First-principles data

## O$_6$SnWYb in P4mm
DFT-PBEsol results
volume: 13.3 Å³ per atom

## Al$_2$InN$_6$Sc$_3$ in C2/m
DFT-PBEsol results
volume: 10.6 Å³ per atom

## AuCu$_5$I$_6$ in P3m1, (11$\bar{2}$0) in-plane biaxial strain of -2%
DFT-PBEsol results
volume: 27.2 Å³ per atom

## TiSiO4 in Cmcm
PBE+U results
volume: 11.3 Å³ per atom